Calculated properties

HSE06 gives a Si vacancy with added 3 H near the interface of SiO2 on the polar faces of 4H-SiC (4H-SiC(0001) Si-face/SiO2, interface no. 1, 0.7 Å on the semiconductor side) (remark: one site in one model) a total spin magnetic moment (q = -1) of 0.00 μB.
HSE06 predicts that V_O with H and F added, near the amorphous HfO2/amorphous SiO2 interface (depth in a-HfO2 = 0.3 Å, relative to interface 1) (remark: one site in one model) has a total spin magnetic moment (q = +2) of 0.00 μB.
HSE06 predicts that H_i near the SiO2/Si0.75Ge0.25(110) interface, Si0.75Ge0.25 coherently strained to Si (0.3 Å into the Si0.75Ge0.25 from interface 1, 2 Si neighbours at charge +1, 1 Si at charge -1) (remark: one site in one model; its rebonding leaves an atom further out short of a bond) has a total spin magnetic moment (q = 0) of 1 μB, a shortest bond length of the H atom, to Si, charge state 0 of 1.516 Å, a partial charge of the hydrogen atom from intrinsic atomic orbitals, charge state 0 of -0.16 e and a largest Hirshfeld atomic magnetic moment, on Si, in charge state 0 of 0.32 μB.
HSE06 predicts that a vacant O site near the interface of the HfO2/SiO2 stack on the (110) face of Si (1.9 Å deep in a-SiO2 from interface 1 with the top (110) surface of Si, 2-fold Si-coordinated site) (remark: one site in one model) has a total spin magnetic moment (q = 0) of 0.00 μB and a nearest Si–Si spacing across the vacancy for q = 0 of 2.34 Å.